Fe substituting for Mo in Ti2MoSi6 (space group C222) (1 in 4) was studied in DFT (PBE), where its substitution energy equals 1.4 eV.
Within PBE+D3(BJ), a Si dopant on a Ga site in ordered In0.5Ga0.5Se (space group P-6m2) (site fraction 1/8) is found to have a substitution energy of 1.6 eV.